Formula & Symmetry & Case & Theory & Remark & Result \\
\hline
BiInSe3 & R3m & Sn atom occupying a Bi lattice site & DD-RSH-CAM & - & (1-/1+) thermodynamic transition level above the valence band edge 0.60 eV; (1-/1+) thermodynamic transition level below the conduction band edge 0.64 eV \\
zinc-blende AsB & - & Be atom occupying a B lattice site complexed with a C atom occupying an As lattice site & HSE06 & - & (2-/1-) thermodynamic transition level above the valence band edge 0.46 eV; (2-/1-) thermodynamic transition level below the conduction band edge 1.36 eV \\
BaCu2O2 & I41/amd & interstitial Ba & r2SCAN with HSE06 band edges & further charges may be stable & (1+/2+) thermodynamic transition level above the valence band edge 2.49 eV; (1+/2+) thermodynamic transition level below the conduction band edge 0.09 eV; (0/1+) thermodynamic transition level above the valence band edge 2.54 eV; (0/1+) thermodynamic transition level below the conduction band edge 0.04 eV \\
Mg4ZrN4 & P-1 & interstitial Zr & r2SCAN with HSE06 band edges & further charges may be stable & (2+/3+) thermodynamic transition level above the valence band edge 1.65 eV; (2+/3+) thermodynamic transition level below the conduction band edge 0.76 eV; (1+/2+) thermodynamic transition level above the valence band edge 2.31 eV; (1+/2+) thermodynamic transition level below the conduction band edge 0.10 eV \\